DFT results

With optB88-vdW, we obtain for KCaBi in P4/nmm, No. 129 a lowest optical phonon at the zone centre (negative if imaginary) of 55.35 cm⁻¹.

Calculations on Nb3Al2 in P4/mbm, No. 127 with PET-MAD-S 1.6 (machine-learned potential) yield a lowest optical phonon at the zone centre (negative if imaginary) of 105.5 cm⁻¹.

Calculations on Hg2MgSeTe2 in P3m1, No. 156 with PET-OMat-S (machine-learned potential) yield a lowest optical phonon at the zone centre (negative if imaginary) of 19.95 cm⁻¹.

With Stillinger-Weber (force field), we obtain for elemental silicon in C2/m, No. 12 (under biaxial strain of +3.6% in the (010) plane) a lowest optical phonon at the zone centre (negative if imaginary) of 123.6 cm⁻¹.

With SevenNet-0 (machine-learned potential), we obtain for Sr6CSCl6 in P4/mmm, No. 123 a lowest optical phonon at the zone centre (negative if imaginary) of 36.44 cm⁻¹.

With DFT (PBEsol), we obtain for magnesium orthostannate in I-42d, No. 122 a lowest optical phonon at the zone centre (negative if imaginary) of 81.93 cm⁻¹, a mean electronic relative permittivity of 3.451, a long-wavelength refractive index (mean over directions) of 1.858 and a birefringence (extraordinary less ordinary index) of -0.030.

With HSE06+D3(BJ), we obtain for C18H12AgS12 in P-1 a lowest optical phonon at the zone centre (negative if imaginary) of 46.31 cm⁻¹.

Calculations on Pb4Ga4GeS12 in P-421c, No. 114 (under biaxial strain of +1.2% in the (001) plane) with HSE06 hybrid DFT yield a lowest optical phonon at the zone centre (negative if imaginary) of 26.08 cm⁻¹.

Calculations on TaPt2Al2Ge in I4/mmm, No. 139 with DFT (PBEsol) yield a lowest optical phonon at the zone centre (negative if imaginary) of -48.36 cm⁻¹.

With DFT-LDA, we obtain for wurtzite InN in P63mc a lowest optical phonon at the zone centre (negative if imaginary) of 78.87 cm⁻¹.

Calculations on CsCuZnSe2 in Cmme, No. 67 with DFT (PBEsol) yield a lowest optical phonon at the zone centre (negative if imaginary) of -48.12 cm⁻¹.

Calculations on In5GaAlP7 in R3m with PET-OMat-S (machine-learned potential) yield a lowest optical phonon at the zone centre (negative if imaginary) of 32.84 cm⁻¹.